DFT results

With r2SCAN meta-GGA, we obtain for the Sr-Au-Al compound SrAu₂Al₂ (space group I4/mmm) a hyperbolic spectral bandwidth Δ(ħω) of 0.00 eV and an average interband ε₂ between 800 and 2500 nm of 37.
With r2SCAN+rVV10, we obtain for PtSiBi (space group R-3m) a hyperbolic spectral bandwidth Δ(ħω) of 0.00 eV and an average interband ε₂ between 800 and 2500 nm of 27.
With r2SCAN meta-GGA, we obtain for CaYRhGa (space group Amm2) a hyperbolic spectral bandwidth Δ(ħω) of 0.00 eV and an average interband ε₂ between 800 and 2500 nm of 40.
Calculations on the V-Rh compound V₃Rh₇ (space group C2/m) with r2SCAN meta-GGA yield a hyperbolic spectral bandwidth Δ(ħω) of 0.00 eV and an average interband ε₂ between 800 and 2500 nm of 72.
With r2SCAN meta-GGA, we obtain for the scandium nickel silicide Sc₂NiSi (space group Amm2) a hyperbolic spectral bandwidth Δ(ħω) of 0.33 eV and an average interband ε₂ between 800 and 2500 nm of 33.
With r2SCAN meta-GGA, we obtain for the Li-Pt-Al compound LiPt₂Al (space group I4/mmm) a hyperbolic spectral bandwidth Δ(ħω) of 0.00 eV and an average interband ε₂ between 800 and 2500 nm of 20.
Calculations on V₄GeC₂S (space group P-6m2) with r2SCAN meta-GGA yield a hyperbolic spectral bandwidth Δ(ħω) of 0.00 eV and an average interband ε₂ between 800 and 2500 nm of 50.
With r2SCAN meta-GGA, we obtain for the La-Au-Ga compound La₂AuGa (space group P4/mmm) a hyperbolic spectral bandwidth Δ(ħω) of 0.00 eV and an average interband ε₂ between 800 and 2500 nm of 37.